Task: estimate the r2SCAN+rVV10 result for the reaction Si-O + H2 → Si-H + H-O of one molecule with one Si-O bond in Si2N2O glass (in the pre-reaction complex at one 1.64 Å bond selected for its low-energy transition state, attacked Si coordinated to 1 O and 3 N, leaving O to 2 Si at 115° to that bond) (remark: a learned potential made the glass).
Answer: leaving-group distance d(Si–O_lg) at the attacked Si 1.64 Å, internuclear distance r between the target silicon and the molecule's hydrogen atom that attacks it 2.84 Å, attacking hydrogen–transferred hydrogen separation 0.75 Å and distance d(O–H) between the leaving and transferred atoms 2.69 Å

Task: estimate the HSE06 result for interstitial H near the interface of SiO2 on the polar faces of 4H-SiC (1.5 Å into the amorphous SiO2 from interface 2, the C face, (000-1), of 4H-SiC against SiO2, bonded to 2 O at charge +1, bonded to 1 O at charge -1) (remark: one site in one model; a metastable level; the H stays a proton, with its electrons on the stack's own atoms; this method missed its lab check).
Answer: trap energy E_T − E_V for the +1/0 transition, with E_V of 4H-SiC 2.17 eV, thermodynamic charge-transition level ε(+1/0) below the conduction-band minimum of 4H-SiC 0.96 eV, thermodynamic transition level ε(+1/0) relative to the valence band maximum of amorphous SiO2 4.46 eV and thermodynamic transition level (+1/0), energy below the conduction band minimum of amorphous SiO2 3.01 eV